First-principles data

Crystal  Space group  System  Theory  Remark  Result
SrCu2Ge2  I4/mmm  r2SCAN structure  r2SCAN + SOC + Boltzmann transport with a constant mean free path  not checked against measurements  [ρ(B) − ρ(0)]/ρ(0) (orbital, B ⊥ J, mean of three axes, Bλ = 100 T nm) 0.66 %; [ρ(B) − ρ(0)]/ρ(0) (orbital, B ⊥ J, mean of three axes, Bλ = 1000 T nm) 21 %; longitudinal orbital MR ratio [ρ(B) − ρ(0)]/ρ(0) at Bℓ = 100 T nm, three-axis mean 0.18 %; longitudinal orbital MR ratio [ρ(B) − ρ(0)]/ρ(0) at Bℓ = 1000 T nm, three-axis mean 7.1 %
octafluorocyclobutane adsorbed on a free monolayer of MoS2, with one top S in 16 missing  -  intact molecule, surface coverage 0.72 nm^-2  HSE06-D3//r2SCAN+rVV10  not checked against measurements  energy of adsorption, negative when adsorption is favorable -0.38 eV
bare Mo(110)  -  reaction Ru(tmm)(CO)3 → C7H5O3Ru* + H* (by C-H scission; Ru(tmm)(CO)3 = tricarbonyl(trimethylenemethane)ruthenium) at a full inhibitor layer of ethanol (bound by EtOH → C2H5O* + ½ H2; 5.9 per nm²), less one molecule per cell,, 1.54 nm² cell, gas at 10 Pa  transition-state theory on optB88-vdW//r2SCAN+rVV10  not checked against measurements; a lower path may exist; assumes that the H is carried off; from a constrained structure, not a true saddle; the inhibitors move aside, over an unknown barrier; the reference layer relaxed to a lower form; the top may be a constrained point on the way into the layer; with estimated vibrations  log10(net TOF / s⁻¹) at 150 °C, without competing reactions -8.1; log10(net TOF / s⁻¹) at 250 °C, without competing reactions -6.9; log10(net TOF / s⁻¹) at 350 °C, without competing reactions -6.0
Ir(111) with an adatom  -  reaction Ir* + 2 HCl(g) + 3 CO(g) → IrCl2(CO)3(g) + H2(g) at the added Ir atom (originally bonded to 3 Ir), 1.59 nm² cell  r2SCAN+rVV10  not checked against measurements  net reaction energy per atom removed -3.64 eV
the gas-phase dissociative ionization e⁻ + TaCl5(AsH3) → TaCl5 + AsH3⁺ + 2 e⁻  -  -  r2SCAN-D4//ωB97X-D3(BJ)  not checked against measurements  thermochemical reaction threshold ΔE(0 K) 10.14 eV
tetragonal BaTiO₃  P4mm  F interstitial defect  r2SCAN  the perfect host is probably unstable at 0 K; the guest may have taken a host atom's site  Bader charge of the F atom in charge state +2 -0.81 e
Al-doped tetragonal (P42/nmc) HfO₂ with Al on 6.25% of cation sites and compensating vacancies on 1.56% of O sites  -  coherent with the (111) plane of the polar phase at +3% biaxial strain, in its own most stable orientation, one SQS supercell (Hf₃₀Al₂O₆₃)  r2SCAN+rVV10  not checked against measurements; the tetragonal cell is distorted, and is tetragonal only on average  calculated band gap E_g (counting any defect levels) 4.78 eV
cubic Pd  Fm3̄m  solute element In at the (111)-oriented free surface, (332) vicinal, no reconstruction, step B (close-packed, triangular microfacet), 12.7 Å terraces, 1 In/8.2 Å of step  r2SCAN+rVV10 on rescaled PBEsol geometries  not checked against measurements; run without spin, though the metal is nearly magnetic  step binding energy (most stable step site vs. most stable terrace site, positive if the step is favored) 0.06 eV; ΔE_step per unit step length (In, terrace → step) -7 meV/Å; base-10 logarithm of the occupation of the most favourable step site relative to the most favourable terrace site (dilute Boltzmann approximation, 25 °C) 1.0; base-10 logarithm of the occupation of the most favourable step site relative to the most favourable terrace site (dilute Boltzmann approximation, 200 °C) 0.7; base-10 logarithm of the occupation of the most favourable step site relative to the most favourable terrace site (dilute Boltzmann approximation, 400 °C) 0.5
gas-phase abstraction Ru(cymene)(tmm) + H → Ru(cyclo[C(CH(CH3)2)CHCHC(CH2)CHCH])(tmm) + H2  -  cymene: p-cymene, tmm: trimethylenemethane  ωB97X-D3(BJ)  -  reacting C-H bond length in reactant 1 1.10 Å; C-H Mayer BO (reacting bond, reactant 1) 0.96; Hirshfeld charge of Ru in the first reactant 0.34 e; Hirshfeld atomic charge of the carbon at the reaction centre in the first reactant -0.10 e
gas-phase dissociation CF3CH=CF2 → CF2=CH + CF3  -  parent molecule: 1,1,3,3,3-pentafluoropropene  B2GP-PLYP-D3(BJ)//ωB97X-D3(BJ)  not checked against measurements  bond dissociation energy D_0 4.69 eV
water attack facilitated by HF(aq) on the SiN_x model cluster Si(NH₂)₃-N(SiH₃)₂ with rupture of the Si–N bond  -  3 extra explicit H2O, [etchant] = 1 M, associative pathway  r2SCAN-D4/SMD//B3LYP-D4  this method missed its lab check  relative Gibbs energy of intermediate 3 (adduct, 25 °C, separated reactants = 0) -69.8 kJ/mol; free energy ΔG at 25 °C of transition state 4 (formation of the Si-O bond) relative to the free reactants 5.2 kJ/mol; Gibbs free energy of the fourth intermediate (adduct) relative to the separated reactants at 25 °C -17.6 kJ/mol; G(TS5) − G(separated reactants) at 25 °C for the step with 2 H transfers -18.4 kJ/mol; Gibbs free energy at 25 °C of adduct intermediate Int5 referenced to the infinitely separated reactants -82.0 kJ/mol; Gibbs energy of the sixth transition state relative to the separated reactants (2 H transfers, 25 °C) -0.4 kJ/mol
gas-phase ion-pair formation e⁻ + SiMe3(NHSiMe3) → SiMe3⁺ + NHSiMe3⁻ + e⁻  -  -  CCSD(T)//ωB97X-D3(BJ)  not checked against measurements  thermochemical reaction threshold ΔE(0 K) 9.38 eV
gas-phase dissociative electron attachment e⁻ + NEt3 → CH3CH2N(CH2)CH2CH3 + CH3⁻  -  parent molecule: triethylamine  PBE0-D3(BJ)//ωB97X-D3(BJ)  not checked against measurements  thermochemical reaction threshold ΔE(0 K) 3.32 eV
α-cristobalite SiO2(101) with 4.9 single silanols per nm²  -  Al atom (in C6H19AlN3; bonded to 3 N, and to O of the surface) of reacted Al(NMe2)3 (turned into C6H19AlN3 (with H from the slab, on O)), coverage 0.61 per nm²  r2SCAN+rVV10  other products may be lower  distance from Al to its nearest bonded N neighbour 1.79 Å; longest Al–N bond 1.99 Å; length of the Al-O bond to the substrate 1.72 Å; perpendicular height above the outermost heavy atom of the adsorbate-free substrate 1.6 Å
C on O's site with added H near the interface of amorphous SiO2 on amorphous InGaZnO4 (model 2)  -  1.7 Å into the amorphous SiO2 from interface 1  r2SCAN  one site in one model; the passivant doesn't stay bonded at the defect; includes a wider rearrangement of the stack; not checked against measurements  hydrogen binding energy with respect to interstitial H 5.0 Å into amorphous SiO₂ (positive = bound), Fermi level at the valence-band maximum of amorphous InGaZnO₄ 0.30 eV
ferroelectric t-BaTiO₃(001) (P4mm) between (001)-oriented iridium plates with no voltage across them  -  16 cation planes thick, ending in TiO2 below and BaO above, fcc Ir strained to fit the film, abrupt single-domain model, polarized away from the top interface  r2SCAN+rVV10  not checked against measurements; carriers spilled into the film in r2SCAN+rVV10, so barriers and fields reflect a pinned band edge, not the interface  out-of-plane polarisation at the film centre normalised to the bulk value 87 %
MeOH adsorbed on fluorinated wurtzite ZnO(10-10), with 11.9 F per nm²  -  intact molecule, surface coverage 0.75 nm^-2  HSE06-D3//r2SCAN+rVV10  not checked against measurements; the surface is metastable, as it has a lower form  energy of adsorption, negative when adsorption is favorable -0.90 eV
B-doped InAs (F-43m, 6.25% of In sites substituted, 1.1×10²¹ cm⁻³)  -  periodic dopant array, charge state q = 0, cell fixed to the undoped r2SCAN+rVV10 lattice, no SOC  TASK on r2SCAN geometries  not checked against measurements  Ω_cell × rms electron–dopant matrix element M_kk′ for k and k′ 1.03 Å⁻¹ apart at 1.19 eV from the band edge 44 eV Å³
the reaction TiBr4* + H* → TiBr3* + HBr* on Si-terminated TiSi(210) (axes b < c < a)  -  -  harmonic transition-state theory on optB88-vdW//rev-vdW-DF2  the same calculation in rev-vdW-DF2 missed its lab check on barriers; the barrier may be too low, as DFT didn't follow the whole path  log10 of the forward rate constant in site⁻¹ s⁻¹ at 200 °C and unit coverages -5.2; log10 of the forward rate constant in site⁻¹ s⁻¹ at 300 °C and unit coverages -2.0; log10 of the forward rate constant in site⁻¹ s⁻¹ at 400 °C and unit coverages 0.3; log10 of the reverse reaction rate per site in s⁻¹ at unit coverages and 300 °C 5.7
one Al atom on free-standing pristine monolayer 1H-WSe₂, at 4% biaxial tension  -  in its adsorbed configuration  r2SCAN+rVV10  -  atoms-in-molecules (AIM) charge on Al 0.88 e; shortest Al–Se distance d_min 2.71 Å; shortest Al–W distance d_min 3.35 Å
surface reaction O₃_ads → O₂_ads + O_ads on single-crystal Cu(111)  -  -  r2SCAN+rVV10//rev-vdW-DF2  not checked against measurements  energy of reaction with all species adsorbed separately -1.96 eV
diamond-cubic Ge  Fd-3m  Y on Ge's site, at the measured lattice, charge -1  r2SCAN  such values missed their lab check; one k-point can split like atoms by about 0.3 eV  initial-state Ge 2p core-level binding energy shift relative to the pristine crystal for an atom 1.5 Å from the defect center -0.56 eV; initial-state Ge 2p core-level binding-energy shift relative to the perfect crystal, averaged over 3 atoms 2.5 Å from the defect center -0.23 eV; initial-state Ge 2p core-level binding-energy shift relative to the perfect crystal, averaged over 3 atoms 3.9 Å from the defect center -0.82 eV; initial-state Ge 2p core-level binding-energy shift relative to the perfect crystal, averaged over 5 atoms 4.0 Å from the defect center -0.11 eV; initial-state Ge 2p core-level binding-energy shift relative to the perfect crystal, averaged over 2 atoms 4.6 Å from the defect center -0.08 eV; initial-state Ge 2p core-level binding energy shift relative to the pristine crystal, averaged over 4 atoms at 4.7 Å from the defect center (lower value of 2 inequivalent site types at that distance) -0.28 eV
beta-Si₃N₄  -  Sn substituting for Si, defect charge -2, off-center Sn resembling an interstitial next to a vacancy, scattering by free carriers excluded, 1e20 defects per cm³  r2SCAN + T-matrix and Boltzmann transport  this method missed its lab check on dopants that give free carriers; this method makes the pure crystal's conductivity far too high  mean rate of pure mass-difference scattering of phonons by defects at 2 THz 1.8 ns⁻¹; mean rate of pure mass-difference scattering of phonons by defects at 3 THz 17 ns⁻¹; mean rate of pure mass-difference scattering of phonons by defects at 4 THz 68 ns⁻¹; mean rate of pure mass-difference scattering of phonons by defects at 6 THz 190 ns⁻¹; mean rate of pure mass-difference scattering of phonons by defects at 8 THz 90 ns⁻¹; mean rate of pure mass-difference scattering of phonons by defects at 12 THz 66 ns⁻¹
monoclinic P21/c Hf₀.₅Zr₀.₅O₂ with 18.8% cation-site Eu doping and 4.69% of O sites vacant for charge compensation  -  cell and ions relaxed to zero stress, single Hf₁₃Zr₁₃Eu₆O₆₁ SQS cell  HSE06  -  direction-averaged clamped-strain static permittivity 18.0; minimum principal value of the static relative permittivity tensor at fixed strain 16.0; second-largest principal static permittivity at constant strain 18.5; largest principal static ε_r at constant strain 19.4